DFT-HSE06 run on Sn3PtSe8 [P-1], on the lattice of Sn3PtS8 finished: calculated direct gap Eg,dir = 0.946 eV
DFT-PBEsol run on ScInAlN3 [P3m1], -1% biaxial strain in the (0001) plane finished: strain energy per atom = 3.541 meV per atom, average in-plane stress (σxx + σyy)/2 (tensile > 0) = -5.140 GPa
PET-MAD-S 1.6 (machine-learned potential) run on orthorhombic SiSn [Pmma, No. 51], -0.8% biaxial strain parallel to (001) finished: cell volume per atom = 26.8 Å³/atom
DFT-PBE run on cubic MgYAuPb [F-43m, No. 216], +1% biaxial strain parallel to (001) finished: average in-plane stress (σxx + σyy)/2 (tensile > 0) = 0.464 GPa